With DFT-r2SCAN, we obtain for Cu1 S4 Sn1 Zr1 (Imma) an interband ε2 (0.5 eV) of 3.4, an interband ε2 (0.75 eV) of 1.0, an interband ε2 (1 eV) of 2.0, an interband ε2 (1.25 eV) of 5.2, an interband ε2 (1.5 eV) of 10 and an interband ε2 (2 eV) of 6.6. With DFT-r2SCAN, we obtain for Ga2 Y3 Zn4 (C2/m) an interband ε2 (3 eV) of 8.8 and an interband ε2 (5 eV) of 9.8. With DFT-r2SCAN, we obtain for P2 S1 Y3 (P-3m1) an interband ε2 (3 eV) of 7.1 and an interband ε2 (5 eV) of 8.2. With r2SCAN+rVV10, we obtain for As4 Hf1 Sr2 Y1 (P2/m) an interband ε2 (0.5 eV) of 14, an interband ε2 (0.75 eV) of 16, an interband ε2 (1 eV) of 7.9, an interband ε2 (1.25 eV) of 12, an interband ε2 (1.5 eV) of 11 and an interband ε2 (2 eV) of 8.8. Calculations on Ga1 Ir1 Pd1 Sn1 Sr1 (P4/nmm) with DFT-r2SCAN yield an interband ε2 (0.5 eV) of 67, an interband ε2 (0.75 eV) of 36, an interband ε2 (1 eV) of 27, an interband ε2 (1.25 eV) of 30, an interband ε2 (1.5 eV) of 20 and an interband ε2 (2 eV) of 15. Calculations on SrCuBi2 (P4/nmm) with r2SCAN+rVV10 yield an interband ε2 (3 eV) of 13 and an interband ε2 (5 eV) of 6.7. Calculations on Ga1 Mn4 Ta3 (P4/mmm) with DFT-r2SCAN yield an interband ε2 (3 eV) of 21 and an interband ε2 (5 eV) of 13. With DFT-r2SCAN, we obtain for Ir1 Mn1 Rh1 W1 (Pmmm) an interband ε2 (3 eV) of 29 and an interband ε2 (5 eV) of 10. With DFT-r2SCAN, we obtain for Ga1 Ir1 Mn1 Zn1 (F-43m) an interband ε2 (3 eV) of 8.1 and an interband ε2 (5 eV) of 7.9. With DFT-r2SCAN, we obtain for Cu1 Ga1 Sc1 Zr1 (F-43m) an interband ε2 (3 eV) of 11 and an interband ε2 (5 eV) of 9.9. Calculations on CuAg8In2 (C2/m) with DFT-r2SCAN yield an interband ε2 (0.5 eV) of 87, an interband ε2 (0.75 eV) of 44, an interband ε2 (1 eV) of 26, an interband ε2 (1.25 eV) of 14, an interband ε2 (1.5 eV) of 9.0 and an interband ε2 (2 eV) of 8.5. Calculations on LaInGe2 (P42mc) with DFT-r2SCAN yield an interband ε2 (3 eV) of 21 and an interband ε2 (5 eV) of 9.0. Calculations on Ca3Tl2Pb (Cmmm) with DFT-r2SCAN yield an interband ε2 (3 eV) of 7.6 and an interband ε2 (5 eV) of 5.7. Calculations on Ag2 O4 Te1 (Pbam) with DFT-r2SCAN yield an interband ε2 (0.5 eV) of 0.44, an interband ε2 (0.75 eV) of 0.63, an interband ε2 (1 eV) of 1.5, an interband ε2 (1.25 eV) of 1.6, an interband ε2 (1.5 eV) of 1.6 and an interband ε2 (2 eV) of 2.0. With DFT-r2SCAN, we obtain for Ga8 La2 Pd1 (P4/mmm) an interband ε2 (0.5 eV) of 97, an interband ε2 (0.75 eV) of 54, an interband ε2 (1 eV) of 42, an interband ε2 (1.25 eV) of 40, an interband ε2 (1.5 eV) of 34 and an interband ε2 (2 eV) of 30. With DFT-r2SCAN, we obtain for C1 Sn1 Ti1 V1 (P-3m1) an interband ε2 (3 eV) of 14 and an interband ε2 (5 eV) of 13.